DFT results

* Heusler VMn₂Al (Fm3̄m, no. 225), (110) facet, 10.1 Å film: r2SCAN meta-GGA (remark: doubtful) net magnetization 1.2 μ_B/atom
* orthorhombic Co1 Ni3 Pd2 (Amm2, no. 38): r2SCAN meta-GGA net magnetization 0.8 μ_B/atom
* L10 NiPd: DFT (PBE) net magnetization 0.5 μ_B/atom
* Co3 Pd2, slab cut parallel to the (001) plane, about 8 Å thick ({210} on the underlying cubic axes), with Ag for the outermost Pd: WC net magnetization 1.1 μ_B/atom
* Ni1 Ru1 Si2, slab cut parallel to the (110) plane, about 8 Å thick, with V for the outermost Ru: DFT-LDA net magnetization 0.2 μ_B/atom
* Fe3 Ni2, slab cut parallel to the (110) plane, about 8 Å thick ({321} on the underlying cubic axes), with Ru for the outermost Fe: DFT (PBEsol) net magnetization 1.5 μ_B/atom
* FeNiB (Ima2), (010) surface, 7.5 Å film: DFT (PBEsol) net magnetization 0.8 μ_B/atom
* IrNi2Au (Pmmm): DFT-LDA net magnetization 0.0 μ_B/atom
* orthorhombic B2 Co2 Fe1 Mn1 (Fmm2, no. 42): DFT (PBEsol) net magnetization 0.8 μ_B/atom
* Si2 V1, slab cut parallel to the (0001) plane, about 8 Å thick: DFT-LDA net magnetization 0.1 μ_B/atom
* orthorhombic Ni1 Pd1 Pt2 (Pmmm, no. 47): DFT (PBE) net magnetization 0.4 μ_B/atom
* cubic Co1 Mn1 (Pm3̄m, no. 221), (110) facet, 7.9 Å film: r2SCAN meta-GGA net magnetization 2.3 μ_B/atom
* PtCoO2 (R-3m), (11-20) surface, 4.2 Å film: r2SCAN meta-GGA net magnetization 0.3 μ_B/atom
* L10 FePt, (101) facet, 6.5 Å film: DFT (PBE) net magnetization 1.7 μ_B/atom
* TiAlGa2O6 (R3): vdW-DF2 net magnetization 0.1 μ_B/atom
* cubic Mn1 S2 (Pa3̄, no. 205), (001) facet, 5.5 Å film: DFT-LDA net magnetization 1.0 μ_B/atom
* γ-Ni: DFT (PBEsol) net magnetization 0.7 μ_B/atom [experimental value: saturation moment per atom 0.606 μB (at absolute zero)]
* orthorhombic Fe1 Ni1 Pt1 (Imm2, no. 44): DFT (PBE) net magnetization 1.2 μ_B/atom
* RuCoGeSi (P21), (100) surface, 9.3 Å film: DFT (PBEsol) net magnetization 0.0 μ_B/atom
* rhombohedral Br6 Ni1 Sn1 (R3, no. 146), atomically thin sheet, 2 layers: rev-vdW-DF2 net magnetization 0.2 μ_B/atom
* tetragonal Co1 Fe1 Ti2 (P4/mmm, no. 123): DFT (PBE) net magnetization 0.2 μ_B/atom
* tetragonal Co1 Fe1 Ni2 (P4/mmm, no. 123): r2SCAN meta-GGA net magnetization 1.5 μ_B/atom
* HfZrV2Te8 (P2/m): PBE+D3(BJ) net magnetization 0.2 μ_B/atom
* spinel Fe₂GaO₄: rSCAN net magnetization 1.3 μ_B/atom [experimental value: saturation moment per atom 0.667 μB (spinel, slowly cooled)]